Q: What does HSE06 hybrid DFT give for diffusion of interstitial Ru in zircon-type hafnium(IV) silicate (path: the lowest for long-range travel along one line, charge +1) (remark: a change of spin could lower the barrier; the supercell may bias an open shell's anisotropy; not checked against measurements)?
A: The strain derivative of the migration barrier for biaxial strain in the (001) plane (tensile positive) is -94 meV/% and the strain derivative of the migration barrier for uniaxial stress along [100] (tensile strain positive) is -45 meV/%.